Calculated properties

formula & symmetry & case & theory & result \\
\hline
BaIr2In5 & No. 71 & (100) surface plane, 4.3 Å film & CHGNet 0.3.0 (machine-learned potential) & surface energy per unit area 0.43 J m⁻² \\
NbMo5Ir2 & No. 115 & neutral niobium vacancy (V(Nb)), 32-atom cell, from the pure elements & r2SCAN meta-GGA & formation energy 2.87 eV \\